Fe3Co2Pt4(001) slab in C2/m, No. 12, 15.0 Å thick film
functional: r2SCAN
density of states within about 0.2 eV of the Fermi energy: 0.464 states/eV per atom
degree of spin polarisation around EF: -39.22 %
maximum site-projected spin moment: 3.333 Bohr magnetons

TaRhCoZn in F-43m, No. 216
functional: optPBE-vdW
density of states within about 0.2 eV of the Fermi energy: 0.724 states/eV per atom
mean Fermi velocity ⟨vF⟩: 2.648 10⁵ m/s
degree of spin polarisation around EF: 22.30 %
maximum site-projected spin moment: 0.521 Bohr magnetons